First-principles data

## YNi2GeSb [Fmm2]
DFT (LDA) results
theoretical E_g: 0.00 eV

## AcAg2BS4 [I222]
DFT-r2SCAN results
theoretical E_g: 0.99 eV

## HgO [R3m], in the CdO lattice
PET-OMAD-S (machine-learned potential) results
lowest zone-center optical phonon frequency (negative if imaginary): -28.20 cm⁻¹

## CaCoS2O8 [C2/m]
PBEsol+DMFT results
maximum PM-phase persistent d-shell moment: 2.886 μ_B
maximum instantaneous local moment of a d shell: 2.907 μ_B